Computed values

Q: What does r2SCAN + T-matrix and Boltzmann transport give for gadolinium on the carbon site in 3C-SiC (charge +3, Gd relaxed off the site, no free-carrier scattering) (remark: this method missed its lab check on dopants that give free carriers; the defect's scattering is probably a little low; may not be converged in the phonon mesh; rough, as it's largely extrapolated to long waves)?
A: The phonon heat conductivity for 1 × 10²¹ defects per cubic centimeter at 300 K is 34.9 W m⁻¹ K⁻¹.